First-principles data

- AcPtI, sheet: HSE06 (remark: doubtful: differences from other cells or methods may come from unequal k-meshes, smearings or other settings) height between the outermost atoms 8.333 Å
- BaNi2Si, (100) film, about 10 Å thick: HSE06 work function 2.7 eV
- Ga2Al3AsSb4 in Cm, (010) surface plane, 4.3 Å film: rMS-RPBEl (remark: doubtful: it includes the strain energy of another functional's geometry) surface energy 0.4 J/m²
- MgBi4O8 in P-1, F substituting for O (next to 3 Bi), 1 in 16: LDA (remark: doubtful: the moment doesn't fit the electron count, so bands are partly filled on this k-mesh) net spin moment of the cell 0.557 μB, largest spin moment on one atom 0.111 μB